r2SCAN+rVV10 run on clean monoclinic ZrO₂(1̄11) slab, surface Zr atom (bonded to 6 O, and to F of the adsorbate; 1.2 Å below the adsorbate-free surface's top heavy atom) beside intact adsorbed SF6, coverage 0.75 per nm² finished: shortest bond length Zr-O = 2.02 Å, longest bond length Zr-O = 2.25 Å, bond length Zr-F (to the adsorbate) = 2.68 Å